Computed values

Task: estimate the PET-MAD-S 1.6 (machine-learned potential) result for the (010) surface plane of monoclinic SnAg$_{2}$Ba$_{2}$ (C2/c) (6.3 Å film).
Answer: surface energy 0.64 J/m2

Task: estimate the rigid-ion Morse (force field) result for the (010) surface plane of monoclinic strontium orthosilicate (P2$_{1}$/m) (14.2 Å film).
Answer: surface energy 0.63 J/m2